Relaxed structures from a DFT study of an O vacancy near the interface of nitrided SiO2 on 4H-SiC(11-20)

They can include metastable forms and reference structures, such as a clean host or a free molecule. Learned potentials proposed many of the starting structures, and made any amorphous part.

A periodic cell (C68H4N12O59Si107, charge +1, net moment 1 μB), relaxed in r2SCAN:
250
Lattice="10.6618 0 0 0 10.0772 0 0.2082 1.0451 27.3764" pbc="T T T"
Si 2.625 0.164 0.602
C 2.715 2.124 0.564
Si 0.94 2.874 0.641
Si 8.007 0.39 0.739
Si 9.943 5.381 0.685
Si 6.186 7.808 0.711
C 6.295 9.68 0.703
Si 6.261 2.846 0.782
Si 4.581 5.28 0.779
Si 0.926 7.834 0.781
N 7.848 2.141 0.908
N 0.867 4.637 0.851
N 6.206 4.599 0.896
N 4.613 7.032 0.906
N 10 7.131 0.901
N 0.996 9.597 0.853
C 0.035 2.121 2.136
C 8.927 4.66 2.124
C 3.611 9.652 2.128
Si 0.068 0.232 2.175
Si 5.368 0.256 2.202
C 5.341 2.139 2.245
Si 3.577 2.738 2.205
Si 8.905 2.77 2.177
C 3.576 4.635 2.22
Si 1.812 5.266 2.204
Si 7.157 5.277 2.197
C 1.867 7.147 2.225
C 7.197 7.164 2.15
Si 3.637 7.746 2.21
Si 8.971 7.793 2.184
C 8.955 9.693 2.164
Si 2.713 0.212 3.712
Si 8.063 0.242 3.738
C 2.688 2.112 3.729
Si 0.913 2.746 3.724
C 0.929 4.638 3.749
Si 9.816 5.277 3.727
Si 6.291 7.793 3.733
C 0.933 9.68 3.743
C 6.28 9.685 3.73
C 8.058 2.145 3.752
Si 6.266 2.761 3.763
C 6.279 4.655 3.76
Si 4.489 5.268 3.762
C 4.511 7.169 3.767
C 9.824 7.177 3.752
Si 0.951 7.787 3.758
Si 0.056 0.234 5.283
Si 5.389 0.234 5.273
C 0.046 2.128 5.278
C 5.377 2.129 5.291
Si 3.596 2.745 5.275
Si 8.934 2.756 5.289
C 3.599 4.635 5.292
C 8.934 4.645 5.275
Si 1.822 5.267 5.285
Si 7.159 5.278 5.289
C 1.837 7.164 5.291
C 7.17 7.172 5.277
Si 3.615 7.791 5.291
Si 8.944 7.795 5.286
C 3.609 9.68 5.266
C 8.941 9.683 5.281
C 2.713 2.128 6.823
C 8.045 2.132 6.831
Si 0.937 2.752 6.816
Si 6.267 2.756 6.823
C 0.938 4.64 6.826
C 6.271 4.645 6.828
Si 4.493 5.272 6.825
Si 9.827 5.275 6.815
C 4.5 7.168 6.831
C 9.833 7.169 6.824
Si 0.947 7.791 6.822
Si 6.276 7.794 6.813
C 0.944 9.68 6.828
C 6.274 9.682 6.815
Si 2.719 10.311 6.813
Si 8.051 10.315 6.818
C 7.169 7.17 8.35
Si 5.386 10.316 8.348
C 5.379 2.132 8.358
C 10.712 2.128 8.361
Si 3.603 2.754 8.362
Si 8.935 2.754 8.365
C 3.605 4.643 8.365
C 8.937 4.642 8.36
Si 1.829 5.273 8.357
Si 7.162 5.277 8.358
C 1.838 7.168 8.357
Si 3.613 7.794 8.364
Si 8.945 7.793 8.354
C 3.609 9.683 8.361
C 8.943 9.682 8.36
Si 10.718 10.312 8.367
C 2.712 2.13 9.913
C 8.043 2.131 9.912
Si 0.933 2.75 9.898
Si 6.266 2.759 9.889
C 0.938 4.638 9.899
C 6.273 4.647 9.9
Si 4.498 5.277 9.894
Si 9.824 5.27 9.896
C 4.51 7.173 9.907
C 9.84 7.166 9.891
Si 0.956 7.789 9.89
Si 6.287 7.796 9.883
C 0.949 9.678 9.921
C 6.279 9.684 9.883
Si 2.724 10.312 9.904
Si 8.055 10.314 9.894
C 5.383 2.143 11.427
C 10.706 2.125 11.441
Si 3.595 2.762 11.448
C 8.925 4.636 11.448
C 3.62 4.653 11.438
Si 1.834 5.263 11.425
Si 7.151 5.281 11.433
C 1.852 7.17 11.419
C 7.18 7.178 11.419
Si 3.633 7.794 11.447
Si 8.967 7.794 11.421
C 8.942 9.687 11.442
Si 5.399 10.319 11.41
Si 8.921 2.743 11.456
C 3.613 9.691 11.457
Si 10.719 10.306 11.461
C 2.669 2.14 13.035
C 8.02 2.122 13.042
Si 0.896 2.723 12.999
Si 6.252 2.768 12.977
C 0.933 4.624 12.981
C 6.266 4.656 13.017
Si 4.482 5.284 12.995
Si 9.844 5.278 12.954
C 4.557 7.167 13.022
C 9.893 7.165 12.961
Si 1.003 7.779 12.973
Si 6.322 7.792 12.972
C 6.294 9.688 12.958
Si 2.715 10.335 12.998
Si 8.066 10.295 12.998
C 0.959 9.67 13.071
N 10.575 2.002 14.322
N 5.232 2.138 14.268
N 3.496 4.62 14.322
N 2.021 7.105 14.255
N 7.324 7.136 14.283
N 9.007 9.575 14.348
Si 1.885 5.365 14.413
Si 8.939 7.806 14.429
Si 5.357 10.454 14.373
Si 8.987 2.764 14.532
Si 3.645 2.866 14.456
C 8.994 4.666 14.549
Si 7.235 5.376 14.461
Si 3.601 7.82 14.482
C 3.658 9.686 14.485
Si 10.582 10.335 14.499
H 3.144 10.05 15.384
O 6.366 10.111 15.597
O 0.919 5.15 15.737
H 8.421 2.267 15.808
O 6.437 4.934 15.803
O 9.645 7.114 15.758
Si 9.978 5.496 15.909
O 4.215 7.361 15.926
O 3.132 2.493 15.984
O 0.431 9.901 16.063
O 4.13 4.657 17.15
Si 5.718 5.024 17.224
Si 6.481 10.014 17.164
Si 3.331 3.277 17.4
O 9.536 5.053 17.41
Si 4.679 7.599 17.447
O 7.939 9.392 17.58
Si 0.511 10.029 17.645
O 5.29 9.077 17.709
O 6.491 1.379 17.835
O 5.828 6.523 17.807
O 1.881 3.486 18.069
O 0.282 1.409 18.214
O 6.403 3.97 18.232
O 3.424 7.388 18.448
O 1.67 9.264 18.405
O 4.232 2.44 18.471
Si 5.834 2.545 18.716
Si 9.861 5.025 18.985
Si 0.924 2.657 19.063
Si 8.479 9.34 19.087
O 0.426 6.044 19.321
Si 2.696 8.447 19.407
O 10.308 3.544 19.466
O 7.924 8.024 19.793
O 8.608 5.497 19.909
O 8.282 10.631 20.009
O 3.826 9.386 20.055
O 6.29 2.351 20.24
O 1.799 2.128 20.296
O 1.836 7.788 20.596
Si 0.658 6.712 20.788
Si 8.441 6.847 20.8
Si 7.157 1.231 21.015
O 9.913 7.403 21.227
O 6.109 10.124 21.389
Si 4.513 9.795 21.471
Si 2.334 1.834 21.788
O 3.753 1.076 21.869
O 0.981 5.609 21.914
O 7.454 6.632 22.038
O 7.983 1.948 22.193
O 1.172 0.941 22.481
O 4.278 8.583 22.504
O 2.596 3.179 22.644
O 9.638 4.071 22.677
O 6.962 4.23 22.948
Si 8.269 3.275 23.099
Si 10.795 5.103 23.209
Si 6.808 5.806 23.307
O 5.273 6.32 23.533
Si 4.914 7.896 23.829
O 10.133 6.349 23.96
O 6.369 8.546 24.034
Si 0.992 10.828 24.085
Si 2.291 3.382 24.227
O 1.158 4.518 24.297
O 10.092 10.753 24.41
O 1.856 9.561 24.541
O 8.522 2.801 24.627
O 7.657 5.993 24.677
O 1.639 2.034 24.829
O 8.861 8.265 25.028
O 7.529 10.526 25.016
O 3.589 3.742 25.092
Si 9.071 6.666 25.124
O 3.981 8.233 25.112
Si 8.862 1.333 25.215
Si 7.403 8.937 25.193
Si 2.825 9.167 25.779
Si 4.037 3.988 26.628
O 9.525 6.128 26.577
O 6.881 8.389 26.611
O 3.376 10.487 26.607
O 9.164 1.288 26.79
O 5.59 3.467 26.828
H 0.402 3.605 26.784
O 4.107 5.617 26.842
O 1.883 8.35 26.806
H 5.965 11.078 27.191

A periodic cell (C68H4N12O59Si107, charge +2), relaxed in r2SCAN:
250
Lattice="10.6618 0 0 0 10.0772 0 0.2082 1.0451 27.3764" pbc="T T T"
Si 2.624 0.182 0.616
C 2.715 2.136 0.566
Si 0.942 2.885 0.643
Si 9.955 5.391 0.702
Si 6.176 7.817 0.72
C 6.289 9.686 0.711
Si 7.999 0.388 0.761
Si 6.261 2.851 0.775
Si 4.582 5.287 0.779
Si 0.919 7.852 0.78
N 7.85 2.143 0.9
N 0.876 4.648 0.854
N 6.208 4.605 0.889
N 4.607 7.039 0.909
N 9.998 7.141 0.904
N 0.995 9.614 0.854
C 0.036 2.13 2.134
C 8.93 4.666 2.125
C 7.197 7.17 2.147
C 3.611 9.661 2.133
Si 0.067 0.242 2.178
Si 5.367 0.265 2.208
C 5.345 2.147 2.241
Si 3.581 2.748 2.206
Si 8.907 2.776 2.173
C 3.581 4.643 2.22
Si 1.82 5.276 2.205
Si 7.16 5.283 2.194
C 1.867 7.156 2.216
Si 3.636 7.755 2.212
Si 8.97 7.8 2.188
C 8.956 9.699 2.177
Si 2.716 0.22 3.714
Si 8.065 0.248 3.744
C 2.693 2.118 3.728
C 8.062 2.151 3.749
Si 0.918 2.754 3.721
C 0.935 4.646 3.747
Si 9.821 5.282 3.726
Si 6.294 7.799 3.731
C 0.936 9.687 3.741
C 6.283 9.691 3.732
Si 6.271 2.768 3.76
C 6.284 4.66 3.756
Si 4.495 5.275 3.76
C 4.515 7.175 3.766
C 9.828 7.182 3.751
Si 0.954 7.795 3.753
Si 0.061 0.24 5.279
Si 5.395 0.239 5.272
C 0.052 2.133 5.274
C 5.384 2.134 5.288
Si 3.603 2.751 5.272
Si 8.941 2.762 5.284
C 3.607 4.64 5.289
C 8.941 4.65 5.273
Si 1.83 5.273 5.279
Si 7.167 5.283 5.284
C 1.844 7.17 5.284
C 7.177 7.176 5.274
Si 3.621 7.797 5.287
Si 8.95 7.8 5.283
C 3.616 9.685 5.265
C 8.947 9.688 5.282
C 2.722 2.132 6.82
C 8.053 2.136 6.827
Si 0.947 2.757 6.807
Si 6.277 2.76 6.818
C 0.948 4.644 6.821
C 6.28 4.648 6.825
Si 4.503 5.276 6.818
Si 9.837 5.279 6.808
C 4.51 7.171 6.827
C 9.842 7.173 6.819
Si 0.956 7.795 6.812
Si 6.285 7.798 6.807
C 0.954 9.684 6.82
C 6.283 9.686 6.813
Si 2.728 10.316 6.807
Si 8.059 10.319 6.814
Si 1.841 5.276 8.346
Si 7.174 5.28 8.349
C 1.851 7.17 8.348
C 7.181 7.173 8.345
Si 8.956 7.796 8.345
Si 5.398 10.318 8.342
C 5.39 2.135 8.357
C 10.723 2.131 8.353
Si 3.615 2.757 8.354
Si 8.947 2.757 8.355
C 3.616 4.645 8.361
C 8.948 4.645 8.354
Si 3.625 7.796 8.355
C 3.622 9.685 8.355
C 8.955 9.684 8.356
Si 0.068 10.315 8.351
C 2.726 2.131 9.91
C 8.055 2.132 9.906
Si 0.947 2.754 9.882
Si 6.279 2.76 9.883
C 0.952 4.641 9.891
C 6.285 4.648 9.896
Si 4.513 5.278 9.886
Si 9.837 5.272 9.882
C 4.526 7.174 9.901
C 9.854 7.167 9.883
Si 0.971 7.789 9.873
Si 6.3 7.797 9.874
C 0.966 9.679 9.9
C 6.294 9.685 9.881
Si 2.74 10.313 9.891
Si 8.068 10.317 9.884
C 5.399 2.143 11.429
C 10.721 2.127 11.426
Si 8.935 2.746 11.441
Si 3.613 2.762 11.438
C 8.938 4.638 11.437
C 3.635 4.652 11.435
Si 1.853 5.264 11.409
Si 7.165 5.281 11.422
C 1.871 7.168 11.405
C 7.194 7.179 11.415
Si 3.65 7.792 11.435
Si 8.981 7.795 11.407
C 3.636 9.689 11.448
C 8.96 9.688 11.434
Si 5.418 10.32 11.403
Si 10.738 10.308 11.422
Si 9.864 5.279 12.93
C 9.912 7.166 12.948
Si 1.021 7.774 12.947
C 2.686 2.136 13.032
C 8.034 2.121 13.036
Si 0.917 2.732 12.972
Si 6.265 2.767 12.975
C 0.951 4.627 12.968
C 6.28 4.655 13.016
Si 4.495 5.279 12.99
C 4.574 7.163 13.021
Si 6.341 7.788 12.966
C 0.987 9.667 13.017
C 6.318 9.686 12.962
Si 2.741 10.333 12.976
Si 8.087 10.297 12.984
N 2.029 7.104 14.247
N 10.596 2.01 14.297
N 5.247 2.132 14.286
N 3.507 4.612 14.329
N 7.345 7.139 14.283
N 9.044 9.579 14.348
Si 1.893 5.362 14.403
Si 7.263 5.375 14.441
Si 8.966 7.804 14.414
Si 10.614 10.348 14.392
Si 5.386 10.449 14.37
Si 9.005 2.768 14.511
Si 3.652 2.858 14.452
C 9.016 4.666 14.523
Si 3.61 7.809 14.469
C 3.686 9.678 14.479
H 3.178 10.05 15.375
O 6.401 10.105 15.619
O 0.927 5.144 15.736
H 8.455 2.278 15.8
O 6.506 4.913 15.807
O 9.664 7.115 15.753
Si 9.984 5.492 15.882
O 4.197 7.34 15.933
O 0.621 9.913 15.916
O 3.114 2.481 15.999
O 4.193 4.643 17.133
Si 5.783 4.991 17.214
Si 6.463 9.969 17.174
Si 3.366 3.293 17.393
O 9.486 5.027 17.369
Si 4.674 7.536 17.445
Si 1.02 10.278 17.366
O 5.264 9.037 17.718
O 5.858 6.496 17.8
O 7.861 9.254 17.776
O 6.515 1.29 17.937
O 0.432 1.452 18.091
O 1.946 3.566 18.106
O 6.441 3.917 18.229
O 1.926 9.371 18.247
O 4.253 2.413 18.451
O 3.445 7.321 18.487
Si 5.847 2.514 18.742
Si 9.804 5.002 18.939
Si 0.966 2.711 19.048
O 0.341 6.054 19.258
O 10.296 3.524 19.408
Si 2.739 8.448 19.379
Si 7.831 9.185 19.355
O 8.539 5.435 19.88
O 7.417 7.828 19.986
O 3.867 9.322 20.102
O 8.141 10.477 20.184
O 1.779 2.118 20.286
O 6.266 2.341 20.285
O 1.661 7.92 20.447
Si 0.516 6.806 20.687
Si 8.291 6.715 20.844
O 9.722 7.497 21.013
Si 7.064 1.249 21.16
O 6.017 10.147 21.526
Si 4.432 9.75 21.565
Si 2.265 1.841 21.805
O 3.643 1.018 21.911
O 0.831 5.751 21.854
O 7.469 6.457 22.166
O 7.974 1.952 22.258
O 1.074 0.99 22.485
O 2.573 3.194 22.625
O 4.22 8.506 22.552
O 9.592 4.103 22.68
O 6.906 4.141 23.118
Si 8.274 3.269 23.187
Si 10.74 5.169 23.184
Si 6.761 5.721 23.457
O 5.239 6.277 23.626
O 10.05 6.384 23.946
Si 4.89 7.861 23.891
O 6.347 8.529 24.026
Si 0.972 10.855 24.1
Si 2.26 3.433 24.212
O 1.17 4.614 24.215
O 1.927 9.637 24.507
O 10.093 10.673 24.46
O 8.616 2.781 24.68
O 1.553 2.11 24.811
O 7.621 5.963 24.799
O 8.823 8.266 25.045
O 7.516 10.534 24.997
O 3.556 3.761 25.089
Si 9.042 6.674 25.169
O 3.976 8.235 25.164
Si 7.369 8.945 25.196
Si 8.876 1.289 25.253
Si 2.825 9.204 25.79
Si 4.029 3.998 26.627
O 9.555 6.131 26.587
O 6.837 8.404 26.605
O 3.379 10.517 26.614
O 9.159 1.233 26.822
O 5.584 3.478 26.816
H 0.408 3.624 26.781
O 4.106 5.627 26.838
O 1.844 8.392 26.778
H 5.963 11.09 27.198

A periodic cell (C68H4N12O59Si107), relaxed in r2SCAN:
250
Lattice="10.6618 0 0 0 10.0772 0 0.2082 1.0451 27.3764" pbc="T T T"
Si 2.632 0.164 0.589
C 2.72 2.128 0.56
Si 0.943 2.879 0.634
Si 8.016 0.404 0.717
Si 9.939 5.385 0.672
Si 6.197 7.814 0.703
C 6.302 9.689 0.694
Si 6.265 2.854 0.784
N 0.866 4.642 0.847
Si 4.584 5.287 0.778
Si 0.936 7.834 0.771
N 1.002 9.599 0.846
N 7.85 2.153 0.909
N 6.208 4.607 0.898
N 4.622 7.039 0.903
N 10.007 7.135 0.894
C 0.038 2.126 2.132
C 8.929 4.668 2.121
C 7.201 7.172 2.149
C 3.615 9.658 2.122
C 8.959 9.701 2.149
Si 0.073 0.237 2.167
Si 5.373 0.263 2.195
C 5.343 2.146 2.245
Si 3.578 2.743 2.201
Si 8.908 2.778 2.176
C 3.576 4.641 2.218
Si 1.812 5.272 2.2
Si 7.16 5.285 2.197
C 1.87 7.152 2.224
Si 3.642 7.752 2.206
Si 8.976 7.799 2.176
Si 2.715 0.219 3.708
Si 8.065 0.249 3.73
C 2.689 2.118 3.727
C 8.059 2.152 3.75
Si 0.913 2.752 3.722
C 0.929 4.645 3.747
Si 9.816 5.284 3.724
C 9.825 7.185 3.748
Si 6.293 7.8 3.731
C 0.934 9.687 3.739
C 6.282 9.692 3.726
Si 6.266 2.768 3.763
C 6.279 4.662 3.759
Si 4.488 5.275 3.761
C 4.512 7.176 3.765
Si 0.952 7.794 3.756
Si 0.055 0.241 5.283
Si 5.389 0.241 5.271
C 0.045 2.135 5.277
C 5.376 2.136 5.289
Si 3.594 2.752 5.276
Si 8.933 2.763 5.29
C 3.598 4.642 5.291
C 8.933 4.653 5.274
Si 1.82 5.274 5.286
Si 7.158 5.285 5.29
C 1.835 7.172 5.291
C 7.169 7.179 5.276
Si 3.614 7.798 5.291
Si 8.944 7.802 5.285
C 3.608 9.687 5.264
C 8.94 9.691 5.276
C 2.71 2.135 6.822
C 8.042 2.14 6.83
Si 0.934 2.759 6.82
Si 6.264 2.764 6.825
C 0.935 4.648 6.826
C 6.268 4.653 6.828
Si 4.489 5.279 6.827
Si 9.823 5.283 6.818
C 4.497 7.176 6.83
C 9.829 7.177 6.823
Si 0.944 7.799 6.825
Si 6.274 7.802 6.814
C 0.94 9.688 6.83
C 6.271 9.69 6.813
Si 2.716 10.319 6.815
Si 8.049 10.322 6.818
C 7.164 7.178 8.349
C 5.374 2.14 8.357
C 10.707 2.136 8.363
Si 3.597 2.762 8.366
Si 8.93 2.761 8.37
C 3.599 4.651 8.364
C 8.932 4.65 8.361
Si 1.823 5.281 8.363
Si 7.157 5.285 8.362
C 1.832 7.176 8.359
Si 3.608 7.802 8.367
Si 8.94 7.8 8.358
C 3.602 9.692 8.361
C 8.937 9.69 8.36
Si 5.381 10.323 8.35
Si 10.714 10.32 8.376
C 2.705 2.139 9.915
C 8.037 2.14 9.913
Si 0.925 2.756 9.908
Si 6.259 2.767 9.893
C 0.931 4.646 9.901
C 6.266 4.656 9.9
Si 4.491 5.285 9.899
Si 9.817 5.278 9.903
C 4.502 7.182 9.908
C 9.832 7.174 9.893
Si 0.949 7.798 9.898
Si 6.28 7.805 9.886
C 0.939 9.688 9.931
C 6.271 9.693 9.882
Si 2.715 10.32 9.912
Si 8.049 10.322 9.901
C 10.697 2.132 11.449
C 5.374 2.153 11.425
C 3.611 4.662 11.438
Si 1.825 5.272 11.434
Si 7.144 5.29 11.439
C 1.841 7.18 11.424
C 7.172 7.187 11.417
Si 8.959 7.803 11.429
C 8.932 9.695 11.444
Si 5.388 10.328 11.414
Si 3.584 2.77 11.458
Si 8.913 2.75 11.466
C 8.918 4.645 11.451
Si 3.623 7.804 11.453
C 3.6 9.701 11.46
Si 10.709 10.312 11.489
C 8.012 2.131 13.044
C 2.658 2.15 13.041
Si 0.881 2.724 13.02
Si 6.244 2.776 12.982
C 0.923 4.63 12.983
C 6.259 4.666 13.017
Si 4.475 5.296 12.999
Si 9.836 5.288 12.965
C 4.547 7.178 13.02
C 9.883 7.175 12.964
Si 0.991 7.794 12.986
Si 6.312 7.805 12.975
C 6.282 9.699 12.951
Si 2.694 10.343 13.012
Si 8.059 10.303 13.009
C 0.939 9.682 13.104
N 10.564 2.009 14.338
N 5.22 2.148 14.261
N 3.488 4.631 14.315
N 2.015 7.111 14.251
N 7.315 7.146 14.274
N 8.988 9.582 14.346
Si 1.878 5.375 14.415
Si 8.926 7.823 14.439
Si 5.34 10.461 14.374
Si 8.98 2.771 14.543
Si 3.637 2.878 14.468
Si 7.228 5.39 14.467
Si 3.591 7.832 14.488
C 3.641 9.697 14.485
C 8.986 4.675 14.557
Si 10.569 10.333 14.601
H 3.13 10.053 15.39
O 6.339 10.104 15.58
O 0.913 5.16 15.732
H 8.397 2.273 15.809
O 6.426 4.967 15.805
O 9.634 7.118 15.755
Si 9.975 5.507 15.923
O 4.211 7.366 15.918
O 3.133 2.522 15.991
O 0.322 9.908 16.153
O 4.127 4.688 17.136
Si 5.708 5.068 17.231
Si 6.462 10.024 17.159
Si 3.328 3.311 17.411
O 9.559 5.07 17.426
Si 4.648 7.639 17.449
O 7.885 9.384 17.52
O 5.224 9.129 17.682
O 6.465 1.428 17.752
O 5.809 6.569 17.807
Si 0.251 9.949 17.813
O 1.894 3.553 18.086
O 0.35 1.44 18.194
O 6.402 4.014 18.228
O 3.39 7.418 18.432
O 4.238 2.483 18.478
O 1.583 9.262 18.451
Si 5.847 2.57 18.685
Si 8.76 9.411 18.889
Si 0.941 2.662 19.045
Si 9.895 5.039 19.005
O 0.465 6.052 19.344
Si 2.652 8.487 19.389
O 10.333 3.559 19.48
O 8.196 8.1 19.687
O 8.645 5.527 19.919
O 8.35 10.657 19.885
O 3.814 9.412 20.029
O 6.332 2.348 20.192
O 1.833 2.172 20.295
O 1.9 7.776 20.633
Si 8.525 6.931 20.745
Si 0.723 6.703 20.815
Si 7.238 1.206 20.897
O 9.99 7.366 21.314
O 6.161 10.119 21.303
Si 4.561 9.821 21.407
O 3.818 1.108 21.836
Si 2.388 1.846 21.761
O 1.065 5.588 21.934
O 7.48 6.731 21.963
O 8.022 1.948 22.114
O 1.236 0.941 22.472
O 4.321 8.633 22.479
O 2.643 3.178 22.648
O 9.687 4.066 22.657
O 7.022 4.279 22.84
Si 8.294 3.278 23.012
Si 0.179 5.092 23.2
Si 6.859 5.856 23.205
O 5.316 6.349 23.468
Si 4.941 7.917 23.785
O 10.193 6.335 23.978
O 6.391 8.56 24.039
Si 1.021 10.831 24.065
Si 2.321 3.37 24.221
O 1.175 4.487 24.31
O 10.116 10.79 24.389
O 1.842 9.544 24.549
O 8.496 2.808 24.559
O 7.688 6.013 24.602
O 1.69 2.014 24.832
O 8.892 8.266 25.026
O 7.554 10.527 25.02
O 3.614 3.743 25.092
Si 9.094 6.662 25.096
O 3.995 8.233 25.078
Si 8.871 1.363 25.177
Si 7.433 8.937 25.188
Si 2.839 9.156 25.761
Si 4.046 3.993 26.624
O 9.51 6.129 26.571
O 6.909 8.394 26.613
O 3.387 10.477 26.603
O 9.168 1.341 26.762
O 5.598 3.473 26.833
H 0.405 3.607 26.78
O 4.112 5.622 26.844
O 1.909 8.343 26.81
H 5.969 11.081 27.181

A periodic cell (C68H4N12O59Si107, charge +2), relaxed in r2SCAN:
250
Lattice="10.6618 0 0 0 10.0772 0 0.2082 1.0451 27.3764" pbc="T T T"
Si 2.625 0.2 0.638
C 2.702 2.152 0.569
Si 0.928 2.893 0.653
Si 9.942 5.398 0.738
Si 6.165 7.827 0.734
C 6.281 9.695 0.725
Si 7.987 0.4 0.769
Si 6.24 2.858 0.774
Si 4.572 5.298 0.792
Si 0.915 7.865 0.774
N 7.833 2.154 0.909
N 6.197 4.612 0.897
N 0.865 4.657 0.864
N 4.598 7.048 0.922
N 9.995 7.15 0.913
N 0.994 9.627 0.862
C 0.026 2.134 2.142
Si 0.063 0.247 2.188
Si 5.361 0.269 2.223
C 5.335 2.151 2.246
Si 3.573 2.754 2.213
Si 8.895 2.779 2.185
C 3.574 4.647 2.231
C 8.922 4.669 2.15
Si 1.814 5.28 2.214
Si 7.152 5.284 2.205
C 1.862 7.161 2.213
C 7.192 7.172 2.154
Si 3.63 7.76 2.225
Si 8.966 7.805 2.197
C 3.606 9.667 2.151
C 8.951 9.704 2.18
Si 2.713 0.218 3.73
C 2.688 2.117 3.737
Si 0.914 2.753 3.731
Si 9.817 5.279 3.744
Si 6.291 7.796 3.742
C 0.933 9.685 3.749
C 6.281 9.688 3.744
Si 8.063 0.245 3.754
C 8.056 2.147 3.76
Si 6.266 2.765 3.769
C 0.931 4.644 3.757
C 6.279 4.657 3.767
Si 4.491 5.273 3.772
C 4.511 7.173 3.775
C 9.825 7.18 3.758
Si 0.95 7.792 3.758
Si 0.061 0.231 5.29
Si 5.395 0.23 5.287
C 0.051 2.124 5.283
C 5.383 2.125 5.299
Si 3.602 2.743 5.283
Si 8.94 2.752 5.295
C 3.606 4.631 5.3
C 8.94 4.641 5.286
Si 1.83 5.265 5.289
Si 7.166 5.273 5.296
C 1.844 7.161 5.289
C 7.177 7.167 5.282
Si 3.621 7.788 5.3
Si 8.95 7.791 5.294
C 3.616 9.677 5.278
C 8.947 9.679 5.291
C 2.725 2.117 6.832
C 8.055 2.12 6.838
Si 0.949 2.742 6.818
Si 6.279 2.745 6.831
C 0.95 4.63 6.83
C 6.282 4.633 6.836
Si 4.505 5.261 6.83
Si 9.839 5.264 6.819
C 4.513 7.156 6.836
C 9.845 7.158 6.826
Si 0.959 7.781 6.822
Si 6.288 7.783 6.819
C 0.958 9.669 6.829
C 6.286 9.671 6.827
Si 2.732 10.301 6.823
Si 8.062 10.304 6.826
C 0.067 2.11 8.363
C 5.396 2.113 8.372
Si 3.621 2.736 8.368
Si 8.952 2.736 8.367
C 3.622 4.624 8.372
C 8.953 4.623 8.362
Si 1.847 5.255 8.356
Si 7.179 5.258 8.361
C 1.857 7.149 8.355
C 7.187 7.152 8.355
Si 3.631 7.775 8.367
Si 8.962 7.775 8.355
C 3.629 9.664 8.369
C 8.961 9.664 8.366
Si 0.075 10.294 8.363
Si 5.404 10.297 8.362
C 2.735 2.104 9.923
C 8.063 2.105 9.916
Si 0.957 2.727 9.892
Si 6.287 2.732 9.901
C 0.961 4.614 9.899
C 6.293 4.619 9.907
Si 4.521 5.25 9.898
Si 9.846 5.245 9.888
C 4.535 7.146 9.911
C 9.864 7.141 9.891
Si 0.981 7.762 9.885
Si 6.309 7.771 9.888
C 0.977 9.651 9.909
C 6.303 9.659 9.902
Si 2.752 10.285 9.909
Si 8.078 10.29 9.897
C 10.734 2.095 11.435
C 3.647 4.617 11.447
C 8.949 4.605 11.439
Si 1.866 5.232 11.418
Si 7.174 5.247 11.434
C 1.885 7.135 11.415
C 7.207 7.146 11.425
Si 3.664 7.757 11.448
Si 8.994 7.763 11.417
C 8.975 9.656 11.443
Si 0.093 10.275 11.432
Si 5.431 10.286 11.434
C 5.409 2.108 11.452
Si 3.625 2.728 11.452
Si 8.946 2.713 11.451
C 3.652 9.653 11.466
Si 9.88 5.243 12.926
C 2.704 2.093 13.044
C 8.046 2.08 13.043
Si 0.934 2.697 12.978
Si 6.276 2.719 13.003
C 0.968 4.59 12.973
C 6.289 4.611 13.029
Si 4.506 5.235 13.005
C 4.589 7.12 13.03
C 9.931 7.13 12.955
Si 1.041 7.736 12.962
Si 6.356 7.75 12.979
C 1.01 9.63 13.025
C 6.336 9.647 12.995
Si 2.771 10.289 13.003
Si 8.102 10.257 12.995
N 10.61 1.978 14.296
N 5.275 2.075 14.333
N 3.518 4.554 14.344
N 2.05 7.059 14.264
N 7.365 7.098 14.287
Si 1.908 5.316 14.417
Si 7.28 5.337 14.443
Si 8.983 7.764 14.421
N 9.064 9.539 14.351
Si 10.627 10.315 14.384
Si 9.018 2.73 14.511
Si 3.667 2.796 14.469
C 9.028 4.624 14.501
Si 3.639 7.758 14.489
C 3.721 9.628 14.512
Si 5.445 10.382 14.454
H 3.206 9.982 15.411
O 0.929 5.091 15.743
O 6.475 9.989 15.69
H 8.471 2.249 15.803
O 6.551 4.888 15.822
O 9.674 7.06 15.759
Si 9.984 5.437 15.858
O 4.258 7.265 15.932
O 0.636 9.911 15.902
O 3.084 2.393 16.005
O 4.233 4.533 17.098
Si 5.809 4.904 17.22
O 9.431 4.912 17.313
Si 6.625 9.814 17.264
Si 1.108 10.411 17.285
Si 3.417 3.193 17.395
Si 4.702 7.478 17.456
O 5.355 8.936 17.741
O 6.65 1.189 17.932
O 5.821 6.383 17.863
O 7.998 9.101 17.93
O 0.415 1.511 18.05
O 2.022 3.545 18.131
O 2.17 9.614 18.101
O 6.483 3.818 18.211
O 4.325 2.287 18.404
O 3.386 7.349 18.424
Si 5.925 2.388 18.708
Si 9.755 4.995 18.87
Si 0.989 2.726 19.041
O 0.209 6.17 19.061
Si 2.757 8.567 19.25
O 10.363 3.604 19.436
Si 8.105 8.912 19.532
O 8.473 5.424 19.816
O 7.015 7.796 20.009
O 3.91 9.26 20.095
O 1.452 8.181 20.156
O 1.776 2.077 20.262
O 6.316 2.234 20.259
O 9.351 7.86 20.315
O 8.173 10.304 20.295
Si 0.275 7.112 20.357
Si 7.981 6.683 20.682
Si 7.11 1.152 21.16
Si 4.456 9.697 21.563
O 6.013 10.143 21.637
O 0.284 6.233 21.681
Si 2.279 1.81 21.778
O 3.595 0.916 21.891
O 8.008 1.953 22.221
O 7.581 6.452 22.184
O 1.035 1.057 22.479
O 4.208 8.444 22.533
O 2.713 3.151 22.556
O 9.582 4.157 22.624
Si 10.64 5.337 23.041
Si 8.288 3.274 23.134
O 6.918 4.154 23.08
Si 6.774 5.72 23.461
O 5.253 6.275 23.601
O 1.328 4.847 23.748
Si 4.877 7.855 23.89
O 6.332 8.525 24.038
Si 2.264 3.57 24.066
O 10.033 6.372 24.065
Si 0.949 10.994 24.101
O 1.977 9.842 24.532
O 10.096 10.69 24.487
O 8.627 2.801 24.636
O 1.396 2.357 24.705
O 7.588 5.963 24.823
O 7.506 10.552 24.982
O 3.479 3.862 25.072
O 3.941 8.264 25.14
O 8.794 8.272 25.083
Si 8.861 1.317 25.244
Si 8.993 6.68 25.239
Si 7.346 8.968 25.205
Si 2.828 9.27 25.788
Si 3.993 4.03 26.615
O 6.802 8.429 26.609
O 3.407 10.548 26.645
O 9.483 6.127 26.655
O 1.823 8.447 26.746
O 9.131 1.266 26.816
O 5.55 3.503 26.809
H 0.395 3.648 26.784
O 4.087 5.656 26.847
H 5.951 11.097 27.215
